Calculated properties

| crystal | space group | functional | result |
|---|---|---|---|
| TiMnGeO₆ | P4₂nm | r2SCAN+U | electron eff. mass (ab plane) 0.55 m_0; electron effective mass along the c axis 1.6 m_0 |
| Cu6OF11 | P1 | DFT (r2SCAN) | electron m* at 20° relative to [11̄1] 3.9 m_0; electron m* at 37° relative to [111̄] 7.1 m_0; electron m* at 20° relative to [11̄1̄] 14 m_0 |
| ThLi₂GeSe₄ | P2/m | DFT (r2SCAN) | electron m* at 2° relative to [101] 0.52 m_0; electron effective mass m_e* along the b direction 0.68 m_0; effective mass of electrons in the [101̄] direction 5.2 m_0 |
| InFeTeO₆ | P4₂nm | r2SCAN+U | electron eff. mass (ab plane) 1.8 m_0; electron effective mass along the c axis 1.3 m_0 |
| Hg(PF6)Br | P1 | r2SCAN+rVV10 | effective electron mass in the a direction 0.20 m_0; electron effective mass m_e* at 7° from c 1.2 m_0; electron effective mass m* along a direction tilted 7° from the reciprocal axis b* 1.5 m_0 |
| Ga₂Se₂S | Imm2 | r2SCAN+rVV10 | effective electron mass in the a direction 0.16 m_0; electron effective mass along the c axis 0.21 m_0; electron effective mass m_e* along the b direction 0.24 m_0 |
| Ba₂AgB₂O₆ | C2/m | DFT (r2SCAN) | electron effective mass m_e* along the b direction 0.35 m_0; electron effective mass along the c axis 9.3 m_0 |
| HgMg₂Cs₃F₉ | P3̄m1 | DFT (r2SCAN) | electron eff. mass (ab plane) 0.85 m_0; electron effective mass along the c axis 1.2 m_0 |
| C7H8FNO2S | P21/c | r2SCAN+rVV10 | electron effective mass m_e* along the b direction 1.1 m_0; electron effective mass along the c axis 2.0 m_0 |
| LiSr₃Be₃B₃O₉F₄ | R3m | DFT (r2SCAN) | electron eff. mass (ab plane) 0.60 m_0; electron effective mass along the c axis 0.52 m_0 |
| CaPaO2N | I4/mcm | DFT (r2SCAN) | electron eff. mass (ab plane) 2.6 m_0; electron effective mass along the c axis 9.3 m_0 |
| SrBaGe | Pnma | DFT (r2SCAN) | electron effective mass m_e* along the b direction 0.087 m_0; effective electron mass in the a direction 0.40 m_0; electron effective mass along the c axis 0.49 m_0 |
| IrLaSi | P4/nmm | DFT (r2SCAN) | electron eff. mass (ab plane) 0.61 m_0; electron effective mass along the c axis 0.39 m_0 |
| Cs₂GeS₃ | C2/m | r2SCAN+rVV10 | electron m* at 21° relative to [101] 1.3 m_0; electron effective mass m_e* along the b direction 2.9 m_0; effective mass of electrons in the [101̄] direction 3.7 m_0 |
| CsSbF6 | R-3m | DFT (r2SCAN) | electron eff. mass (ab plane) 0.85 m_0; electron effective mass along the c axis 0.94 m_0 |
| C₂H₁₃B₁₁KNO | C2/m | r2SCAN+rVV10 | electron effective mass m_e* along the b direction 3.7 m_0; effective electron mass at 8° to the a direction 4.5 m_0; effective mass of electrons at an angle of 8° to the normal of the ab plane 16 m_0 |
| Ca2CmSbO6 | Pc | DFT (r2SCAN) | electron m* at 24° relative to [101] 0.65 m_0; electron effective mass m_e* along the b direction 0.68 m_0; electron m* at 12° relative to [101̄] 0.69 m_0 |
| CoC₃₄O₄ | R3̄m | r2SCAN+rVV10 | electron eff. mass (ab plane) 3.5 m_0; electron effective mass along the c axis 3.2 m_0 |
| LiGeBO4 | I-4 | DFT (r2SCAN) | electron eff. mass (ab plane) 0.63 m_0; electron effective mass along the c axis 0.54 m_0 |
| Rb2In3 | I4/mmm | DFT (r2SCAN) | electron eff. mass (ab plane) 0.081 m_0; electron effective mass along the c axis 0.76 m_0 |
| Ni₂CaTeO₆ | R3 | r2SCAN+U | electron eff. mass (ab plane) 0.47 m_0; electron effective mass along the c axis 0.50 m_0 |
| C₄H₇K₃O₁₂P₂ | P1̄ | r2SCAN+rVV10 | electron effective mass m_e* at 2° from c 3.7 m_0; effective electron mass at 6° to the a direction 5.9 m_0 |
| ZrMnCs₂S₄ | Fddd | r2SCAN+rVV10 | effective electron mass in the a direction 1.0 m_0; electron effective mass along the c axis 16 m_0 |
| AuTm₃O₆ | P1̄ | DFT (r2SCAN) | m_e* at 9° from b 1.1 m_0; electron m* at 23° relative to [101] 3.2 m_0; electron m* at 17° relative to [101̄] 6.7 m_0 |